Computed values

Task: estimate the r2SCAN result for La3Y13O24 (space group C2).
Answer: largest linear electro-optic coefficient 0.51 pm/V, (n³r)_max 3.84 pm/V and maximum electro-optic figure of merit n³r/ε (ε along the field) 0.28 pm/V